DFT results

Ti2NbAl5 (space group Pmm2) by r2SCAN → volume per atom 15.9 Å3/atom
FePd (space group I41/amd) by LDA → volume per atom 12.8 Å3/atom
InBPAs (space group Pmm2) by LDA → volume per atom 18.2 Å3/atom
K5AuBi2 (space group R-3m) by MACE-MPA-0+D3(BJ) (machine-learned potential) → volume per atom 36.7 Å3/atom